ZrPdZn11 (space group C2/m, monoclinic) was studied in r2SCAN, where its nearest-neighbour Zn–Zn distance equals 2.52 Å, its nearest-neighbour bond length d(Pd–Zn) equals 2.54 Å and its nearest-neighbour bond length d(Zr–Zn) equals 3.04 Å. Within r2SCAN, TiSiSe (space group P4/nmm, tetragonal) is found to have a nearest-neighbour Si–Si distance of 2.42 Å and a nearest-neighbour bond length d(Ti–Se) of 2.65 Å. Within r2SCAN, AgCd2(PO4)2 (space group P-1, triclinic) is found to have a nearest-neighbour bond length d(P–O) of 1.52 Å, a nearest-neighbour bond length d(Ag–O) of 2.12 Å and a nearest-neighbour bond length d(Cd–O) of 2.23 Å. Within r2SCAN, Na2BaP2O7 (space group R32, rhombohedral) is found to have a nearest-neighbour bond length d(P–O) of 1.52 Å, a nearest-neighbour bond length d(Na–O) of 2.23 Å and a nearest-neighbour bond length d(Ba–O) of 2.70 Å. Within r2SCAN, Zr4CSb2As (space group P-3m1, trigonal) is found to have a nearest-neighbour bond length d(Zr–C) of 2.44 Å, a nearest-neighbour bond length d(Zr–As) of 2.65 Å and a nearest-neighbour bond length d(Zr–Sb) of 2.92 Å. Within r2SCAN, Pb5MgTi2Nb2O15 (space group Cm) is found to have a nearest-neighbour bond length d(Ti–O) of 1.77 Å, a nearest-neighbour bond length d(Nb–O) of 1.83 Å, a nearest-neighbour bond length d(Mg–O) of 2.04 Å and a nearest-neighbour bond length d(Pb–O) of 2.41 Å. YAlGe (space group I4/mmm, tetragonal) was studied in r2SCAN, where its nearest-neighbour bond length d(Al–Ge) equals 2.81 Å and its nearest-neighbour bond length d(Y–Ge) equals 2.94 Å. Zr4C2TeSe (space group P-6m2) was studied in r2SCAN, where its nearest-neighbour bond length d(Zr–C) equals 2.35 Å, its nearest-neighbour bond length d(Zr–Se) equals 2.81 Å and its nearest-neighbour bond length d(Zr–Te) equals 2.96 Å. Within r2SCAN, MgNi15Al4 (space group P4/mmm, tetragonal) is found to have a nearest-neighbour bond length d(Ni–Al) of 2.48 Å, a nearest-neighbour Ni–Ni distance of 2.48 Å and a nearest-neighbour bond length d(Mg–Ni) of 2.51 Å. Sc3MgRu (space group Pmma, orthorhombic) was studied in r2SCAN, where its nearest-neighbour bond length d(Sc–Ru) equals 2.71 Å and its nearest-neighbour Mg–Mg distance equals 3.17 Å. Zn12Al17 (space group I-43m, cubic) was studied in r2SCAN, where its nearest-neighbour Zn–Zn distance equals 2.56 Å, its nearest-neighbour bond length d(Zn–Al) equals 2.61 Å and its nearest-neighbour Al–Al distance equals 2.78 Å. Within r²SCAN+rVV10, PtVS4 (space group P1) is found to have a nearest-neighbour bond length d(V–S) of 2.23 Å and a nearest-neighbour bond length d(Pt–S) of 2.36 Å. K5OIBr2 (space group Immm) was studied in r²SCAN+rVV10, where its nearest-neighbour bond length d(K–O) equals 2.55 Å, its nearest-neighbour bond length d(K–Br) equals 3.26 Å and its nearest-neighbour bond length d(K–I) equals 3.77 Å. La2Co5Zn5 (space group Pmmm, orthorhombic) was studied in r2SCAN, where its nearest-neighbour Co–Co distance equals 2.52 Å, its nearest-neighbour bond length d(Co–Zn) equals 2.52 Å, its nearest-neighbour Zn–Zn distance equals 2.64 Å and its nearest-neighbour bond length d(La–Zn) equals 2.95 Å. CsRb3O2 (space group Pn-3m, cubic) was studied in r²SCAN+rVV10, where its nearest-neighbour bond length d(Cs–O) equals 2.95 Å and its nearest-neighbour bond length d(Rb–O) equals 2.95 Å. Nb3Mo3B4 (space group Amm2, orthorhombic) was studied in r2SCAN, where its nearest-neighbour B–B distance equals 1.86 Å, its nearest-neighbour bond length d(Mo–B) equals 2.39 Å and its nearest-neighbour bond length d(Nb–B) equals 2.42 Å. Ni2Pt8Zn (space group C2/m, monoclinic) was studied in r2SCAN, where its nearest-neighbour bond length d(Ni–Pt) equals 2.62 Å and its nearest-neighbour bond length d(Pt–Zn) equals 2.68 Å. Cs3LiPu2Cl9 (space group P-3m1, trigonal) was studied in r²SCAN+U, where its nearest-neighbour bond length d(Li–Cl) equals 2.60 Å, its nearest-neighbour bond length d(Pu–Cl) equals 2.73 Å and its nearest-neighbour bond length d(Cs–Cl) equals 3.78 Å. Li2PtSi3 (space group P6_3/mmc, hexagonal) was studied in r2SCAN, where its nearest-neighbour Si–Si distance equals 2.38 Å, its nearest-neighbour bond length d(Pt–Si) equals 2.49 Å and its nearest-neighbour bond length d(Li–Si) equals 2.82 Å. Within r2SCAN, MgCoGa (space group I4mm, tetragonal) is found to have a nearest-neighbour bond length d(Co–Ga) of 2.46 Å and a nearest-neighbour bond length d(Mg–Co) of 2.70 Å. Within r2SCAN, PrAsS (space group Pnma, orthorhombic) is found to have a nearest-neighbour As–As distance of 2.56 Å and a nearest-neighbour bond length d(Pr–S) of 2.90 Å. Within r2SCAN, Co3Ga (space group Pmmn, orthorhombic) is found to have a nearest-neighbour Co–Co distance of 2.44 Å and a nearest-neighbour bond length d(Co–Ga) of 2.48 Å. Ti6Sn2S (space group P-62m, hexagonal) was studied in r2SCAN, where its nearest-neighbour bond length d(Ti–S) equals 2.43 Å and its nearest-neighbour bond length d(Ti–Sn) equals 2.81 Å. YMnRuP2 (space group I-4m2, tetragonal) was studied in r2SCAN, where its nearest-neighbour P–P distance equals 2.33 Å, its nearest-neighbour bond length d(Mn–P) equals 2.37 Å, its nearest-neighbour bond length d(Ru–P) equals 2.37 Å and its nearest-neighbour bond length d(Y–P) equals 3.00 Å. Within r2SCAN, Mn2AuGe2 (space group Pmma, orthorhombic) is found to have a nearest-neighbour bond length d(Mn–Ge) of 2.58 Å and a nearest-neighbour Au–Au distance of 2.68 Å. LiTiO2 (space group P-1, triclinic) was studied in r²SCAN+U, where its nearest-neighbour bond length d(Ti–O) equals 1.99 Å and its nearest-neighbour bond length d(Li–O) equals 2.14 Å. Within r2SCAN, SrPbGeO5 (space group C2/c, monoclinic) is found to have a nearest-neighbour bond length d(Ge–O) of 1.76 Å, a nearest-neighbour bond length d(Pb–O) of 2.04 Å and a nearest-neighbour bond length d(Sr–O) of 2.41 Å. ZrMo2Al4 (space group I4/mmm) was studied in r2SCAN, where its nearest-neighbour Al–Al distance equals 2.58 Å, its nearest-neighbour Mo–Mo distance equals 2.64 Å and its nearest-neighbour bond length d(Zr–Al) equals 2.84 Å. Within r²SCAN+rVV10, C8H8NO9Pr (space group P-1) is found to have a nearest-neighbour bond length d(H–O) of 0.97 Å, a nearest-neighbour bond length d(N–H) of 1.03 Å, a nearest-neighbour bond length d(H–C) of 1.08 Å, a nearest-neighbour bond length d(C–O) of 1.25 Å, a nearest-neighbour C–C distance of 1.37 Å and a nearest-neighbour bond length d(Pr–O) of 2.46 Å. VRuGa (space group I4mm, tetragonal) was studied in r2SCAN, where its nearest-neighbour bond length d(V–Ru) equals 2.52 Å and its nearest-neighbour bond length d(V–Ga) equals 2.63 Å. Within r²SCAN+rVV10, Li2BaI4 (space group I-42d, tetragonal) is found to have a nearest-neighbour bond length d(Li–I) of 2.76 Å and a nearest-neighbour bond length d(Ba–I) of 3.43 Å. SiCl3F (space group Pnma, orthorhombic) was studied in r²SCAN+rVV10, where its nearest-neighbour bond length d(Si–F) equals 1.58 Å and its nearest-neighbour bond length d(Si–Cl) equals 2.01 Å.